Simulation summary

methylated amorphous SiO₂ as a model for SiOCH, with 2.8 Si–CH₃ nm⁻² and 1.4 OH nm⁻², reaction O-H* + Ru(EtCp)(NC4H4) → O-Ru(NC4H4)* + EtCpH (Ru(EtCp)(NC4H4) = (ethylcyclopentadienyl)(pyrrolyl)ruthenium), 1.45 nm² of surface per supercell
functional: ωB97M-V//r²SCAN+rVV10
remark: r2SCAN+rVV10 missed its lab check on barriers; a lower path may exist; one patch of a glass that a learned potential made; the slab may have a lower form
activation barrier relative to the adsorbed state: 2.57 eV
ETS relative to the separated reactants: 1.49 eV

(2×1)-reconstructed Si(100) surface with each dimer atom capped by a single Cl, etch step (*Si)2(*SiCl)SiCl + H2O(g) → (*Si)2SiCl(OH) + *SiHCl (H2O breaking the Si-Si dimer bond), simulation box with 1.18 nm² in-plane area
functional: HSE06-D3(BJ)//r²SCAN+rVV10
remark: r2SCAN+rVV10 missed its lab check on barriers
Ea (from the adsorbed state): 1.33 eV
TS energy relative to isolated reactants: 1.26 eV
reverse barrier: 1.40 eV
overall forward barrier (maximum energy rise between any two states in reaction order): 1.33 eV

a-Si₃N₄ with 4.3 NH₂/nm² and 4.3 NH/nm², reaction RuCpEt(CO)2 → RuC9H10O2* (in which the surface's Si-N bond parts; RuCpEt(CO)2 = dicarbonyl(cyclopentadienyl)(ethyl)ruthenium), 1.16 nm² of surface per supercell
functional: r²SCAN+rVV10
remark: this method missed its lab check on barriers; its edge-sharing tetrahedra may be unusually reactive; one patch of a glass that a learned potential made; the slab has a lower form
activation barrier relative to the adsorbed state: 1.17 eV
ETS relative to the separated reactants: 0.36 eV

otherwise hydrogen-covered silicon (001)-(2×1) surface, reaction BH3(g) → BH2* + H* (dissociative adsorption; BH2 goes to the Ge atom and H to the Si atom) at the two atoms of one dimer (bare Si and bare Ge), slab model with a 2.36 nm² lateral cell
functional: RPBE//r²SCAN+rVV10
remark: r2SCAN+rVV10 missed its lab check on barriers
Ea from the adsorbed state: 0.08 eV
ETS relative to separated reactants: -1.33 eV